ordered Hf0.5Ti0.5Au (P4mm); PBEsol+SOC; calculated band gap: 0.00 eV
N3 Nb1 V1 Zr1 (Cm); hybrid DFT (HSE06); calculated band gap: 0.00 eV
ReNCl4 (I4), at 2 GPa; DFT (r2SCAN); calculated band gap: 1.03 eV
In3Al4P7 (R3m); HSE12s+SOC; calculated band gap: 1.92 eV
C1 Te1 (P213); rev-vdW-DF2; calculated band gap: 0.00 eV
Pt1 S4 Se2 V2 (P3m1), with the lattice vectors of Sn2PtS4Se2; r2SCAN+D3(BJ); calculated band gap: 0.00 eV
Na1 O2 Rb5 Te1 (P4/mmm); HISS; calculated band gap: 2.15 eV
Ta3 W1 (Fm-3m), with the lattice vectors of V3W; hybrid DFT (HSE06); calculated band gap: 0.00 eV
La1 Ni2 Si1 (R-3m); rev-vdW-DF2; calculated band gap: 0.00 eV
Ag1 Cs2 H6 Rh1 (P-3m1); GW (G0W0 from HSE06); calculated band gap: 4.84 eV
lanthanum mononitride (F-43m); DFT (r2SCAN); calculated band gap: 1.51 eV
ZnCd3SSeTe2 (Cm); hybrid DFT (HSE06); calculated band gap: 1.41 eV
tetradymite-type Te2Bi2Se (R-3m); r2SCANh; calculated band gap: 0.80 eV; vs experiment: band gap = 0.3 eV
B2 Hf1 Ni2 (I4/mmm); hybrid DFT (HSE06); calculated band gap: 0.00 eV
CuAu-ordered Ga0.5Al0.5N (P-4m2); DD-RSH-CAM; calculated band gap: 4.75 eV
Hf2N2S (Immm), -3.6% uniaxial strain along [010], other dimensions held; HLE17; calculated band gap: 2.49 eV
Cu1 Mo2 Ti3 (P4/mmm); optPBE-vdW; calculated band gap: 0.00 eV
indium orthovanadate-V; DD-RSH-CAM; calculated band gap: 3.97 eV
Ge1 Mg1 Se4 Zn1 (I-4); evGW0@PBEsol; calculated band gap: 2.71 eV
red copper oxide (Cmcm); DFT-LDA; calculated band gap: 0.52 eV; vs experiment: Cu2O (phase not stated): band gap = 2.17 eV (yellow series, forbidden transition)
C4 F12 P2 (P-1), pressurized to 1.5 GPa; DFT-LDA; calculated band gap: 3.74 eV
Al1 As3 Ga4 Sb2 (Cm); DFT (PBEsol); calculated band gap: 0.27 eV
Ba1 Cr1 O6 Sr1 Ta1 (F-43m), pressurized to 2 GPa; HSE12 (remark: not the ground state); calculated band gap: 4.46 eV
CsK2PO4 (I-42m), at 5 GPa; hybrid DFT (HSE06); calculated band gap: 6.15 eV